First-principles data

| compound | symmetry | case | theory | result |
|---|---|---|---|---|
| Fe-Rh-Au compound Fe2RhAu | - | (100) slab, t_film ≈ 8 Å, surface ∥ parent {110}_tet, Zn replacing the outermost Au | DFT-PBEsol | mean density of states in a window of roughly ±0.2 eV centred on EF 0.963 states/eV per atom; spin polarisation near the Fermi level -53.46 %; largest local magnetic moment (spin contribution) 2.991 μB |
| Ti4TaCo5 | P4/mmm | (101) surface, 11.4 Å film | BEEF-vdW | mean density of states in a window of roughly ±0.2 eV centred on EF 0.991 states/eV per atom; spin polarisation near the Fermi level 34.55 %; largest local magnetic moment (spin contribution) 1.219 μB |
| Au-Al compound Au3Al2 | Pnma | (100)-oriented surface, slab thickness = 17.9 Å | DFT-HSE06 | mean density of states in a window of roughly ±0.2 eV centred on EF 0.268 states/eV per atom |
| WMoGe4 (tungsten molybdenum germanide) | P4/mmm | (110)-oriented surface, slab thickness = 7.0 Å | DFT-PBEsol | mean density of states in a window of roughly ±0.2 eV centred on EF 0.758 states/eV per atom |